{"formula": "BaS3 (barium trisulfide)", "sg": "Aea2, orthorhombic", "case": "(100)-oriented surface, 3.4 Å thick layer", "xc": "r2SCAN", "electron affinity χ [eV]": 2.89}
{"formula": "Zn3SSeTe(100) surface", "sg": "Imm2, orthorhombic", "case": "6.0 Å thick layer", "xc": "PBEsol", "electron affinity χ [eV]": 3.77}
{"formula": "AlGa4N2P3(11-20) surface", "sg": "R3m, rhombohedral", "case": "3.6 Å thick layer", "xc": "HSE12s", "remark": "doubtful: this k-mesh is coarse for a metal", "electron affinity χ [eV]": 3.15}
{"formula": "K2UO4 (potassium uranate)", "sg": "I4/mmm, tetragonal", "case": "(001)-oriented surface, 6.6 Å thick layer", "xc": "r2SCAN", "electron affinity χ [eV]": 1.87}
{"formula": "ScRbTe2(11-20) surface", "sg": "R-3m, rhombohedral", "case": "8.5 Å thick layer", "xc": "PBEsol", "electron affinity χ [eV]": 3.05}
{"formula": "Ba2Si (dibarium silicide)", "sg": "Pnma, orthorhombic", "case": "(001)-oriented surface, 14.9 Å thick layer", "xc": "optB88-vdW", "electron affinity χ [eV]": 2.14}
{"formula": "Cu2CrS4", "sg": "P-42m", "case": "sheet, 1 layer", "xc": "rVV10", "electron affinity χ [eV]": 5.20}
{"formula": "ScIrO4", "sg": "P21/c", "case": "(001) surface, 10.5 Å film", "xc": "HISS", "remark": "doubtful", "electron affinity χ [eV]": 6.23}